Computed values

gaseous TaF5(NCMe), name: (acetonitrile)pentafluorotantalum | binary-encounter-Bethe (BEB) theory on Hartree-Fock orbitals with an ωB97M-V threshold (remark: not checked against measurements; its ionization threshold is unsure) | total electron-impact ionization cross section at 15 eV 0.0554 Å²
gaseous CF3OO, name: trifluoromethylperoxyl radical | binary-encounter-Bethe (BEB) theory on G0W0 levels//ωB97X-D3(BJ) (remark: not checked against measurements) | total electron-impact ionization cross section at 15 eV 0.147 Å² | total electron-impact ionization cross section at 20 eV 0.868 Å² | total electron-impact ionization cross section at 30 eV 3.06 Å² | total electron-impact ionization cross section at 50 eV 5.76 Å² | total electron-impact ionization cross section at 70 eV 6.98 Å² | total electron-impact ionization cross section at 100 eV 7.60 Å²